compound & case & theory & CBM depth below vacuum [eV] \\
\hline
ZrTi$_3$Se$_8$ & two-dimensional (2D) nanosheet & r2SCAN & 5.4 \\